Ba3Se2S (C2/c), absolute temperature 600 K by r²SCAN+rVV10 => frequency at 50% cumulative lattice thermal conductivity 41 cm-1, frequency at 90% cumulative lattice thermal conductivity 83 cm-1
Ba3MgSi2 (Ibam), absolute temperature 600 K by r2SCAN meta-GGA => lattice heat conductivity 0.76 W/(m K), κ_lat without phonon-isotope scattering 0.76 W/(m K), lattice thermal conductivity κL for 100 nm grains 0.64 W/(m K), thermal diffusivity due to phonons 0.64 mm²/s, volumetric heat capacity at constant volume 1.18 MJ/(m³ K), anharmonic phonon linewidth as a percentage of phonon frequency (weighted by heat capacity) 5.1
RhSi3P3 (P2_1) by r2SCAN meta-GGA (remark: signs depend on the cell's orientation) => EO coefficient r22 -0.94 pm/V, EO coefficient r41 -0.48 pm/V, EO coefficient r63 -0.43 pm/V, EO coefficient r52 -0.42 pm/V, EO coefficient r12 0.14 pm/V, EO coefficient r32 0.12 pm/V
NaScSi2O6 (C2/c), holes by HSE06 + SOC => thermoelectric power at 300 K and a carrier density of 1e+18 cm⁻³ 594 μV K⁻¹, thermoelectric power at 300 K and a carrier density of 1e+19 cm⁻³ 397 μV K⁻¹, thermoelectric power at 300 K and a carrier density of 1e+20 cm⁻³ 211 μV K⁻¹, thermoelectric power at 300 K and a carrier density of 1e+21 cm⁻³ 86 μV K⁻¹